formula	space group	system	functional	remark	substitution energy [eV]
TiRuRhAl	F-43m	Ga substituting for Al, 1 in 8	vdW-DF-cx	doubtful: it includes the strain energy of another functional's geometry	0.50
hexagonal AlAu	P-6m2	Sn-on-Al substitution (SnAl), site fraction 1/12	DFT (PBEsol)	doubtful	0.79
1T-platinum diselenide	P-3m1	Au-on-Pt substitution (AuPt), site fraction 1/9	HSE06+D3(BJ)	doubtful: it includes the strain energy of another functional's geometry	2.00
Ti5Se4	I4/m	Cd substituting for Ti (7-fold site), 1 in 15	DFT (PBEsol)	-	2.62
orthorhombic WUB4	Cmmm	Hf-on-U substitution (HfU), site fraction 1/4	DFT (r2SCAN)	doubtful	0.13
monoclinic Sr2LiSiO4F	P21/m	Pt-on-Li substitution (PtLi), site fraction 1/4	MS0	doubtful: it includes the strain energy of another functional's geometry	6.82
Cs3KS2	P-4m2	Sr substituting for Cs (site 2 of 3), 1 in 12	DFT (r2SCAN)	-	0.35
TaCoSi	Pnma	Hf substituting for Ta, 1 in 8	PET-OMat-S (machine-learned potential)	-	-0.41
CuCdGaS3	Cm	O substituting for S (next to 2 Cd, 1 Cu and 1 Ga), 1 in 18	DFT (PBEsol)	-	-0.80
cubic Ir3Fe	Pm-3m	Au-on-Fe substitution (AuFe), site fraction 1/8	SevenNet-0 (machine-learned potential)	-	1.68
tetragonal AcKCl4	P4/mmm	Cs-on-K substitution (CsK), site fraction 1/4	hybrid DFT (HSE06)	-	0.14
cubic Ga2IrCr	Fm-3m	Si-on-Ga substitution (SiGa), site fraction 1/16	DFT (PBEsol)	-	0.00
monoclinic Al2Ga5Sb7	Cm	Ge-on-Ga substitution (GeGa) (site 5 of 5), site fraction 1/15	MACE-MPA-0+D3(BJ) (machine-learned potential)	-	0.78
tetragonal In2BaSb	P4mm	Ge-on-In substitution (GeIn), site fraction 1/16	MACE-MPA-0 (machine-learned potential)	-	0.49
tetragonal ZnPdLa4	P4/mcc	Au-on-Pd substitution (AuPd), site fraction 1/4	DFT (PBEsol)	-	0.06
orthorhombic Sn3Ge3Si2	Pmm2	Tl-on-Sn substitution (TlSn) (next to 4 Si), site fraction 1/12	DFT (PBEsol)	-	0.80
orthorhombic CrFr2Se2	Ibam	In-on-Cr substitution (InCr), site fraction 1/6	DFT (PBEsol)	-	-0.67
hexagonal Ir3Ca5O12	P-62m	Pb-on-Ca substitution (PbCa) (6-fold site), site fraction 1/10	DFT (r2SCAN)	-	3.99
rhombohedral Al6C3N2	R-3m	Se-on-C substitution (SeC) (6-fold site), site fraction 1/12	DFT (PBEsol)	-	2.13
Hf2TaPt9	P4/mmm	Mo substituting for Hf, 1 in 4	DFT (PBEsol)	-	3.71
orthorhombic Cu3Au	Pmmm	Pd-on-Au substitution (PdAu), site fraction 1/8	DFT (r2SCAN)	-	-0.37
Ta5NbN3	R3	Sb substituting for Ta (site 3 of 3), 1 in 20	r²SCAN+SOC	doubtful: it includes the strain energy of another functional's geometry	3.40
tetragonal In6Ir	P4/mmm	Cd-on-In substitution (CdIn) (site 1 of 3), site fraction 1/24	rev-vdW-DF2	doubtful: it includes the strain energy of another functional's geometry	0.01
rock-salt lead selenide	-	Hf-on-Pb substitution (HfPb), site fraction 1/16	hybrid DFT (HSE06)	doubtful: it includes the strain energy of another functional's geometry	-0.20
rhombohedral Bi2SrO4	R-3m	Sn-on-Bi substitution (SnBi), site fraction 1/8	DFT (LDA)	doubtful: it includes the strain energy of another functional's geometry	-0.10
hexagonal Mo3TaC2N2	P-6m2	Cl-on-C substitution (ClC), site fraction 1/8	r²SCAN+SOC	doubtful: it includes the strain energy of another functional's geometry	1.93
orthorhombic AlZn2NO2	Cmc21	Ga-on-Zn substitution (GaZn), site fraction 1/12	DFT (r2SCAN)	-	0.83
tetragonal AgPd3S4	P42/m	Se-on-S substitution (SeS), site fraction 1/16	SCAN+rVV10	doubtful: it includes the strain energy of another functional's geometry	0.31
monoclinic Sn2Si3C2Ge3	C2	Fe-on-Sn substitution (FeSn), site fraction 1/6	MACE-MPA-0 (machine-learned potential)	doubtful: it relaxed to a cell whose proportions differ from the given one's by over 8%	-0.06
monoclinic Cu2GeSSe2	Cm	P-on-S substitution (PS), site fraction 1/6	DFT (r2SCAN)	-	0.35
rhombohedral Ni3PtO6	R3	Au-on-Ni substitution (AuNi) (site 3 of 3), site fraction 1/12	r²SCAN+rVV10	-	3.97
B2 AlPd	-	Ge-on-Pd substitution (GePd), site fraction 1/16	rev-vdW-DF2	doubtful: it includes the strain energy of another functional's geometry	2.53